Simulation summary

compound & space group & system & functional & result \\
\hline
α-alumina & R-3c & C-Y pair (C$_\text{O}$–Y$_\text{Al}$), charge -1, spin 1/2, about C1 symmetry, nucleus: Al with 5 O at 1.88 to 2.07 Å and 1 C at 1.89 Å, 1.89 Å from the atom with the most spin & PBEsol on HSE06 geometries & ²⁷Al quadrupolar coupling constant -15.8 MHz; Voronoi atomic spin population ρ 0.011 electrons \\
wurtzite aluminum nitride & - & C-Ge pair (C$_\text{N}$–Ge$_\text{Al}$), charge +1, spin 1/2, about Cs symmetry, nucleus: Al with 3 N at 1.87 to 1.91 Å and 1 C at 1.97 Å, 1.97 Å from the atom with the most spin, mean of 2 alike & DFT-HSE06 & ²⁷Al quadrupolar coupling constant 3.78 MHz; quadrupolar asymmetry parameter η$_{Q}$ 0.52; Voronoi atomic spin population ρ 0.013 electrons; integrated s spin density inside the atomic PAW sphere -0.002 electrons; atomic p spin population ρ$_{p}$ (PAW sphere) 0.003 electrons; integrated d spin density inside the atomic PAW sphere 0.005 electrons \\